Within DD-RSH-CAM, Ti on Zr's site in ZrO2 in Pca21 is found to have a shortest Ti–O separation, defect charge +2 of 1.85 Å, an off-centre displacement of the Ti atom at charge +2 of 0.39 Å, a shortest Ti–O separation, defect charge 0 of 1.83 Å, an off-centre displacement of the Ti atom at charge 0 of 0.19 Å, a shortest Ti–O separation, defect charge -1 of 2.02 Å and an off-centre displacement of the Ti atom at charge -1 of 0.10 Å. Within DD-RSH-CAM, Ti on Be's site in wurtzite BeO in P63mc is found to have a shortest Ti–O separation, defect charge -1 of 1.97 Å, an off-centre displacement of the Ti atom at charge -1 of 0.17 Å, a shortest Ti–O separation, defect charge -4 of 1.92 Å and an off-centre displacement of the Ti atom at charge -4 of 0.48 Å. Within HSE06, the Ti$_{\mathrm{Zr}}$ defect in triclinic HZO (HfZrO$_{4}$) in P-1, No. 2 (an ordered alloy) (remark: this charge state isn't settled) is found to have a shortest Ti–O separation, defect charge +2 of 1.90 Å, an off-centre displacement of the Ti atom at charge +2 of 0.25 Å, a shortest Ti–O separation, defect charge 0 of 1.87 Å, an off-centre displacement of the Ti atom at charge 0 of 0.11 Å, a shortest Ti–O separation, defect charge -1 of 2.03 Å and an off-centre displacement of the Ti atom at charge -1 of 0.05 Å. Interstitial Ti in rhombohedral LaAlO3 in R-3c was studied in r2SCAN, where its shortest Ti–O separation, defect charge +1 equals 2.00 Å and its shortest Ti–O separation, defect charge 0 equals 2.02 Å. Within HSE06, Ti on In's site in ZnInGaO4 in R3m is found to have a shortest Ti–O separation, defect charge +1 of 1.96 Å and an off-centre displacement of the Ti atom at charge +1 of 0.07 Å. The Ti$_{\mathrm{Si}}$ defect in sinoite (disilicon dinitride oxide) was studied in r2SCAN (remark: this charge state isn't settled), where its shortest Ti–O separation, defect charge +1 equals 1.84 Å and its off-centre displacement of the Ti atom at charge +1 equals 0.13 Å. The Ti$_{\mathrm{Ga}}$ defect in corundum-type gallium oxide was studied in DD-RSH-CAM, where its shortest Ti–O separation, defect charge +1 equals 1.87 Å, its off-centre displacement of the Ti atom at charge +1 equals 0.01 Å, its shortest Ti–O separation, defect charge 0 equals 1.94 Å and its off-centre displacement of the Ti atom at charge 0 equals 0.04 Å. The Ti$_{\mathrm{i}}$ defect in hexagonal lanthanum oxide was studied in DD-RSH-CAM, where its shortest Ti–O separation, defect charge +4 equals 1.76 Å, its shortest Ti–O separation, defect charge +2 equals 2.23 Å, its shortest Ti–O separation, defect charge +1 equals 2.29 Å, its shortest Ti–O separation, defect charge 0 equals 2.26 Å, its shortest Ti–O separation, defect charge -1 equals 2.23 Å and its shortest Ti–O separation, defect charge -2 equals 2.11 Å. Ti on Nb's site in ferroelectric LiNbO3 in R3c was studied in r2SCAN (remark: this charge state isn't settled), where its shortest Ti–O separation, defect charge +3 equals 1.77 Å, its off-centre displacement of the Ti atom at charge +3 equals 0.65 Å, its shortest Ti–O separation, defect charge +2 equals 1.80 Å and its off-centre displacement of the Ti atom at charge +2 equals 0.60 Å. Within DD-RSH-CAM, interstitial Ti in monoclinic HfO2 in P21/c is found to have a shortest Ti–O separation, defect charge +4 of 1.80 Å, a shortest Ti–O separation, defect charge +3 of 1.89 Å, a shortest Ti–O separation, defect charge +2 of 1.92 Å, a shortest Ti–O separation, defect charge +1 of 2.02 Å, a shortest Ti–O separation, defect charge 0 of 2.02 Å and a shortest Ti–O separation, defect charge -1 of 2.05 Å. Within DD-RSH-CAM, the Ti$_{\mathrm{i}}$ defect in cubic magnesium oxide (MgO) in Fm-3m, No. 225 (remark: the guest may have taken a host atom's site) is found to have a shortest Ti–O separation, defect charge +4 of 1.81 Å.